Computed values

HSE06 on r²SCAN+rVV10 geometries gives a free-standing (110) film of 7 cation layers cut from zinc blende (F-43m) ZnO (Miller indices referred to a 4.5 × 4.5 × 4.5 Å cell, clean surface) (remark: this method missed its lab check; the k-mesh can miss a band edge) a bulk-referenced ionization potential (average of the two surfaces) of 7.03 eV.
one-shot HSE06 on r²SCAN+rVV10 orbitals and geometries predicts that a free-standing (011) film of 16 cation layers cut from polar orthorhombic (Pca21) ZrO2 (polar axis c, bare, faces named by its polarization as cut) (remark: not checked against measurements; the film left that phase as it relaxed, and what it became depends on the search; the k-mesh can miss a band edge) has an ionization energy (IE) of the surface toward which the polarization points of 6.93 eV, an ionisation energy at the polarisation's negative face of 6.93 eV, an electron affinity (positive polarization face) of 1.61 eV, an E_vac − E_CBM at the negative polar face of 1.61 eV and a calculated band gap (counting any surface states) of 5.3 eV.